Ni3Al (space group Pm-3m), randomly placed Ni vacancies, 2.9 per 100 lattice sites, or 4% of the Ni sites, begun with parallel moments, atoms at rest, averaged over directions | r2SCAN + Kubo-Greenwood on PBEsol geometries (remark: the extrapolation to zero broadening is over 20% unsure; spin-orbit coupling, which is left out, would probably raise it; any ferromagnetism of this host is weak, and may not be real; this functional tends to overestimate metals' moments) | spin-up residual resistivity (spin parallel to the initial moments): 32 micro-ohm cm | ρ0↓ (↓ = spin antiparallel to the starting moments): 75 micro-ohm cm
beta-gallia (space group C2/m), defect pair of a Fe substitutional on Ga and a Li substitutional on Ga (Fe_Ga–Li_Ga), charge -1, spin 2, on the Ga site with 4 O at a mean 1.84 Å and the Ga site with 6 O at a mean 2.00 Å, about C1 symmetry, nucleus: O with 3 Ga at 1.86 to 2.07 Å and 1 Fe at 2.12 Å, 2.12 Å from the atom with the most spin | r2SCAN on HSE06 geometries | CQ(¹⁷O): -2.21 MHz | ∫(ρ↑ − ρ↓) dV over the atom's Voronoi cell: 0.059 electrons
In-Ga-Zn oxide (amorphous, 3:2:1 metal atomic ratio), O atom (bonded to 3 In and 1 Zn; to 3 In without the defect; 3.82 Å from the defect) at interstitial H (charge +1; as a hydroxyl; nearest metals Zn at 2.4 Å, In at 2.6 Å, Zn at 2.8 Å, Ga at 3.2 Å and Ga at 3.4 Å) | HSE06 on r2SCAN geometries (remark: such values missed their lab check; a learned potential made the glass) | C_Q(¹⁷O): -3.55 MHz
gas-phase reaction NiCl2 + HI → NiClI + HCl | ωB97X-D3(BJ) | entropy of activation along the spin-triplet route from free reactants at 298 K (1 bar standard state): -113.3 J/(mol K) | zero-point vibrational energy (ZPVE) contribution to the enthalpy of activation from the isolated reactants on the triplet surface: -2.9 kJ/mol